Compound, System, Theory, net magnetization [μ_B/atom]
ZrTiAg, "(101) thin film, ~10 Å thick, outermost Ag replaced by Zn", PBEsol, 0.11